First-principles data

orthorhombic CoY3 (010) in Pnma; RPBE (remark: on (010), with the saddle 0.49 eV below the gas); DFT-RPBE H2O dissociation barrier starting from the gas-phase molecule 0.00 eV
η2-AlCu (010); RPBE (remark: on (010), next to Al); DFT-RPBE H2O dissociation barrier starting from the gas-phase molecule 0.24 eV; RPBE activation energy for H2O* dissociation 0.41 eV; RPBE energy of the H2O dissociation transition state relative to the gas-phase molecule and clean surface 0.24 eV; dissociative chemisorption energy of H2O with fragments on neighbouring sites at the RPBE level -1.03 eV
monoclinic Hf6C5O (131) in C2/m; RPBE (remark: on (131), with the saddle 0.28 eV below the gas); DFT-RPBE H2O dissociation barrier starting from the gas-phase molecule 0.00 eV
tetragonal BeGeSb2 (110) in I-42d; RPBE (remark: on (110), with the saddle 0.12 eV below the gas); DFT-RPBE H2O dissociation barrier starting from the gas-phase molecule 0.00 eV
cubic OsNbTa2 (110) in Fm-3m; RPBE (remark: on (110), with the saddle 0.10 eV below the gas); DFT-RPBE H2O dissociation barrier starting from the gas-phase molecule 0.00 eV
monoclinic Pd7Ni5 (001) in C2/m; RPBE (remark: on the second side of (001), O next to Ni, H to Ni and Pd); DFT-RPBE H2O dissociation barrier starting from the gas-phase molecule 0.83 eV; RPBE activation energy for H2O* dissociation 0.94 eV; RPBE energy of the H2O dissociation transition state relative to the gas-phase molecule and clean surface 0.835 eV
HfZrSb in I4/mmm, (001) surface; RPBE (remark: on (001), next to Zr); DFT-RPBE H2O dissociation barrier starting from the gas-phase molecule 0.40 eV; RPBE activation energy for H2O* dissociation 0.81 eV; RPBE energy of the H2O dissociation transition state relative to the gas-phase molecule and clean surface 0.40 eV; dissociative chemisorption energy of H2O with fragments on neighbouring sites at the RPBE level -1.16 eV
tetragonal Ni5Co4 (301) in I4/mmm; RPBE (remark: on (301), next to Co); DFT-RPBE H2O dissociation barrier starting from the gas-phase molecule 0.92 eV; RPBE activation energy for H2O* dissociation 1.05 eV; RPBE energy of the H2O dissociation transition state relative to the gas-phase molecule and clean surface 0.925 eV